Calculated properties

crystal	symmetry	system	functional	remark	result
ordered Hg0.75Zn0.25Se0.5Te0.25S0.25	Pm, monoclinic	(001)-plane biaxial strain: -1%	AM05	-	energy relative to the unstrained cell 1.350 meV/atom; mean in-plane stress, positive in tension -0.776 GPa
CuCo5	P-6m2, hexagonal	+3% biaxial strain in (0001), no Poisson relaxation	MEAM (force field)	-	energy relative to the unstrained cell 26.07 meV/atom; mean in-plane stress, positive in tension 11.39 GPa
Hf3Zr	Pmm2	+2.4% biaxial strain in the (010) plane, other dimensions held	PET-OMat-S (machine-learned potential)	-	energy relative to the unstrained cell 18.14 meV/atom; mean in-plane stress, positive in tension 5.143 GPa
Sn3HfO8	Cmmm, orthorhombic	(001)-plane biaxial strain: -1%	SevenNet-0 (machine-learned potential)	-	energy relative to the unstrained cell 2.158 meV/atom; mean in-plane stress, positive in tension -2.775 GPa
carbon	-	two-dimensional structure, in-plane uniaxial ε = +1%, ⊥ shortest lattice translation	GGA-PBEsol	-	energy relative to the unstrained cell 2.222 meV/atom; uniaxial stress, positive in tension 3.406 N/m
nickel monoaluminide	R-3m, rhombohedral	uniaxial strain ε = +1.6% along [1-100]	MACE-MPA-0 (machine-learned potential)	-	energy relative to the unstrained cell 1.306 meV/atom; uniaxial stress, positive in tension 2.122 GPa
Zr3N2O3	Cmcm, orthorhombic	uniaxial strain ε = -1% along [001]	PET-OMAD-S (machine-learned potential)	-	energy relative to the unstrained cell 1.060 meV/atom; uniaxial stress, positive in tension -2.463 GPa
Sn2Ni3Sb2	C2/m, monoclinic	uniaxial strain ∥ [001]: +3%, transverse dimensions constant	MACE-MPA-0 (machine-learned potential)	-	energy relative to the unstrained cell 6.272 meV/atom; uniaxial stress, positive in tension 3.432 GPa
MoSeTe	-	two-dimensional structure, uniaxial strain of +3% parallel to the shortest primitive vector	PET-OMAD-S (machine-learned potential)	-	energy relative to the unstrained cell 8.277 meV/atom; uniaxial stress, positive in tension 2.663 N/m
hydrogen	Cmmm, orthorhombic	+1.5% [010]/[100] shear strain	PET-OMAD-S+D3(BJ) (machine-learned potential)	doubtful: it relaxed to a cell whose proportions differ from the given one's by over 8%	energy relative to the unstrained cell 0.001 meV/atom; shear stress 0.011 GPa
γ-trisilicon tetranitride	-	(110)-plane biaxial strain: +1.6%	r²SCAN	doubtful	energy relative to the unstrained cell 10.12 meV/atom
hcp titanium	-	(0001)-plane biaxial strain: +1%	MACE-MPA-0 (machine-learned potential)	-	energy relative to the unstrained cell 2.727 meV/atom; mean in-plane stress, positive in tension 2.499 GPa
Al4PSb3	P-4m2	+4.5% shear strain between [001] and [110]	GGA-PBEsol	-	energy relative to the unstrained cell 6.705 meV/atom; shear stress 1.779 GPa
WS2	P63/mmc	+2% uniaxial strain along [11-20]	PET-MAD-S 1.6+D3(BJ) (machine-learned potential)	-	energy relative to the unstrained cell 5.308 meV/atom; uniaxial stress, positive in tension 4.653 GPa
ordered Si0.5Ge0.5	P63/mmc, hexagonal	uniaxial strain ε = +1.2% along [11-20]	GGA-PBEsol	-	energy relative to the unstrained cell 1.338 meV/atom; uniaxial stress, positive in tension 1.691 GPa
ordered Hf0.5Ti0.5N	C2/m, monoclinic	+2.4% biaxial strain in (001), no Poisson relaxation	MACE-MPA-0 (machine-learned potential)	-	energy relative to the unstrained cell 22.52 meV/atom; mean in-plane stress, positive in tension 13.24 GPa
NbMoN2	P-3m1	-1% biaxial strain in the (10-10) plane	PET-MAD-S 1.6 (machine-learned potential)	-	energy relative to the unstrained cell 4.100 meV/atom; mean in-plane stress, positive in tension -6.163 GPa
ordered KCl0.5Br0.5	R-3m, rhombohedral	(0001)-plane biaxial strain: -0.5%	MACE-MPA-0 (machine-learned potential)	-	energy relative to the unstrained cell 0.143 meV/atom; mean in-plane stress, positive in tension -0.132 GPa
Bi2MnSe2Te2	R3m, rhombohedral	+2% biaxial strain in (0001), no Poisson relaxation	MACE-MPA-0+D3(BJ) (machine-learned potential)	-	energy relative to the unstrained cell 6.700 meV/atom; mean in-plane stress, positive in tension 1.843 GPa
Ca2TiSiO6	Fm-3m	+3% biaxial strain in the (001) plane	r²SCAN	-	energy relative to the unstrained cell 21.98 meV/atom; mean in-plane stress, positive in tension 10.92 GPa
gallium mononitride	-	(11-20)-plane biaxial strain: +3%	GGA-PBEsol	-	energy relative to the unstrained cell 23.90 meV/atom; mean in-plane stress, positive in tension 10.73 GPa
Al7Co	P2/m, monoclinic	+3% biaxial strain in (001), no Poisson relaxation	PET-OMAD-S (machine-learned potential)	-	energy relative to the unstrained cell 17.52 meV/atom; mean in-plane stress, positive in tension 5.708 GPa
BaSrHf2O6	P4/mmm	-1% uniaxial strain along [110]	GGA-PBE	-	energy relative to the unstrained cell 1.123 meV/atom; uniaxial stress, positive in tension -2.378 GPa
Sb4S3SeTe2	-	sheet, -2.4% uniaxial strain in its plane, at right angles to a shortest lattice vector	GGA-PBEsol	-	energy relative to the unstrained cell 3.135 meV/atom; uniaxial stress, positive in tension -1.484 N/m
SnSi6C7	I-4m2	-2% biaxial strain in the (001) plane	GGA-PBE	-	energy relative to the unstrained cell 11.45 meV/atom; mean in-plane stress, positive in tension -8.319 GPa
MgZn3O4	Cm	+1.8% shear strain between [010] and [100]	r²SCAN	-	energy relative to the unstrained cell 0.482 meV/atom; shear stress 0.755 GPa
VCaSrO4	I4mm, tetragonal	+4.5% [001]/[110] shear strain	MACE-MPA-0 (machine-learned potential)	-	energy relative to the unstrained cell 5.048 meV/atom; shear stress 2.774 GPa
Al3YN4	Cmmm, orthorhombic	(001)-plane biaxial strain: +1.5%	MACE-MPA-0+D3(BJ) (machine-learned potential)	-	energy relative to the unstrained cell 7.121 meV/atom; mean in-plane stress, positive in tension 7.472 GPa
CuO	P42/mmc	-4.5% biaxial strain in the (001) plane, other dimensions held	CHGNet 0.3.0 (machine-learned potential)	-	energy relative to the unstrained cell 35.30 meV/atom; mean in-plane stress, positive in tension -13.22 GPa
LiBO2	P21/c	-0.5% biaxial strain in the (001) plane	GGA-PBEsol	-	energy relative to the unstrained cell 0.206 meV/atom; mean in-plane stress, positive in tension -0.818 GPa
ordered Ba0.25Sr0.25Ca0.5TiO3	I4/mmm, tetragonal	(001)-plane biaxial strain: +3%	CHGNet 0.3.0 (machine-learned potential)	-	energy relative to the unstrained cell 19.98 meV/atom; mean in-plane stress, positive in tension 8.473 GPa
NiRuSi2	P21, monoclinic	uniaxial strain ∥ [001]: +1.6%, transverse dimensions constant	MACE-MPA-0+D3(BJ) (machine-learned potential)	-	energy relative to the unstrained cell 3.088 meV/atom; uniaxial stress, positive in tension 5.088 GPa